crystal, system, functional, remark, minimum bond distance r_min(In–P) [Å], length of the longest indium–phosphorus bond [Å], In(surface)-Cl(adsorbate) bond distance [Å]
clean InP(110), "surface In atom (bonded to 3 P, and to Cl of the adsorbate; 0.3 Å below the adsorbate-free surface's top heavy atom) beside reacted SiCl4 (split into Cl3Si (on P) and Cl (on In)), coverage = 0.68/nm2", r2SCAN+rVV10, other products may be lower, 2.51, 2.68, 2.38